First-principles data

When wurtzite MgSe (space group P63mc) is calculated with HSE06+D3, the theoretical least direct gap is 3.81 eV, the theoretical band gap with spin-orbit coupling is 3.70 eV, the density is 3.40 g/cm³ and the energy above competing phases is 87 meV/atom. As measured, MgSe (phase not stated) has a density of 4.268 g/cm³. As measured, MgSe (zincblende, F-43m) has a band gap of 4.0 eV.

When scheelite-type ThGeO4 is calculated with HSE, the theoretical least direct gap is 6.13 eV and the density is 8.05 g/cm³. In the lab, ThGeO4 (I41/a) shows a density of 8.05 g/cm³ (scheelite (α), X-ray density).

When NbS3-I (space group P-1) is calculated with HSE, the theoretical least direct gap is 1.43 eV. As measured, NbS3 (type II, P21/m) has a band gap of 0.38 eV (Peierls gap 2Δ of the charge-density-wave state).

We ran HSE on La2Ta2O7Cl2 (space group P42/m) and found that its theoretical least direct gap is 4.34 eV.

When cristobalite-type BAsO4 (space group I-4) is calculated with HSE, the theoretical least direct gap is 7.30 eV.

When CsScO2 (space group R-3m) is calculated with r2SCAN+rVV10, the theoretical least direct gap is 3.14 eV.

We ran HSE on AlIrF6 (space group P21/c) and found that its theoretical least direct gap is 3.80 eV.

When Ba4Hf3O9F2 (space group P4/nmm) is calculated with HSE, the theoretical least direct gap is 5.33 eV.